HfMo2Sn (P21/m) by PET-OMat-S (machine-learned potential) => lowest optical phonon frequency at Γ (imaginary shown as negative) 44.29 cm^-1
Hf4ZrS6Se4 (P3m1), under an applied pressure of 1 GPa by HSE06+D3 => relative volume change -3.995 %